{"formula": "monoclinic HfO2", "sg": "P21/c, #14", "case": "Ta_i defect, net spin moment: 0 μB for charge +5, 1 μB for charge +4", "xc": "HISS", "remark": "the same atoms are lower as another defect; an unsure charge correction; this method missed its lab check", "(+5/+4) level relative to the valence band maximum [eV]": 2.68, "(+5/+4) level's depth below the conduction band minimum [eV]": 3.89}
{"formula": "4H-SiC", "sg": "P63mc, #186", "case": "B_i defect, net spin moment: 1 μB for charge +2, 0 μB for charge +1", "xc": "r²SCAN", "remark": "this method missed its lab check", "(+2/+1) level relative to the valence band maximum [eV]": 1.11, "(+2/+1) level's depth below the conduction band minimum [eV]": 1.49}